DFT results

Formula & Case & Theory & Remark & Final-state energy E$_{FS}$ measured from the neutral passivated site and gas-phase HF at infinite separation [eV] \\
\hline
a Si dangling bond (backed by three Si) near the interface of HfO2 on Si(001) & 0.6 Å into the Si from interface 1, the upper (001) face of Si against HfO2, total charge 0, reaction: Si-H + HF → Si-F + H2 & HSE06 & one path at one site in one model; an end point may not be fully relaxed; the path dips below its end; not checked against measurements & -0.12 \\